Simulation summary

crystal, space group, case, method, remark, result
Au₃AsTe₄, "I4̄2m, #121", -, DFT-PBEsol, without LO-TO splitting, highest Γ-point phonon frequency 171 1/cm
Na₂RhO₂F, "P3̄m1, #164", -, SevenNet-0 (machine-learned potential), -, stiffness matrix element C44 28.18 GPa; Hill-averaged Poisson ratio 0.342; longitudinal wave speed c_L in a polycrystal 5.339 km/s; transverse elastic wave velocity in the polycrystal 2.615 km/s; θ_D from the mean sound velocity 384.8 K
Co₃PtN, "Pm3̄m, #221", -, DFT-HSE06, -, average volume per atom 11.2 Å3/atom
MgSnN2, I-42d, -1% uniaxial strain along [100], DFT-r2SCAN, -, average volume per atom 13.9 Å3/atom
Al₂RuCu, "Fm3̄m, #225", -, BEEF-vdW, without LO-TO splitting, highest Γ-point phonon frequency 310 1/cm
CuNiH₃, "Pm3̄m, #221", -, DFT-r2SCAN, -, density of states within about 0.2 eV of the Fermi energy 0.146 states/eV per atom
Mo3S3Se2Te, Cm, -, r2SCAN+D3(BJ), without LO-TO splitting, highest Γ-point phonon frequency 428 1/cm
Ge3Si11, R3m, +1.6% uniaxial strain along [1-100], DFT-HSE06, -, cell parameter a 3.923 angstrom; c 66.35 angstrom; volumetric mass density 2.998 g/cm3; average distance from each atom to its closest neighbor 2.366 angstrom; distance from germanium to the closest atom in its first coordination shell 2.391 angstrom; longest Ge–neighbour distance in the first coordination sphere 2.408 angstrom
Cd₄S₂SeTe, "Amm2, #38", -, vdW-DF-C09, -, bulk modulus K 59 GPa
Na₂CaMgAs₂, "P4̄m2, #115", -, DFT-PBEsol, -, stiffness matrix element C33 57.72 GPa; stiffness matrix element C44 6.23 GPa; Hill-averaged Poisson ratio 0.311; longitudinal wave speed c_L in a polycrystal 4.063 km/s; transverse elastic wave velocity in the polycrystal 2.127 km/s; θ_D from the mean sound velocity 240.0 K
TiSiO₄ (titanium orthosilicate), "Cmmm, #65", "+3% shear, axes [010] and [001]", DFT-HSE06, -, calculated band-gap energy 2.65 eV
AgAuIn₂, "Amm2, #38", -, DFT-r2SCAN, -, average volume per atom 21.1 Å3/atom